SbSe₂, Sn on the Sb site in a sheet, 1 in 12; DFT (r2SCAN); work function 5.4 eV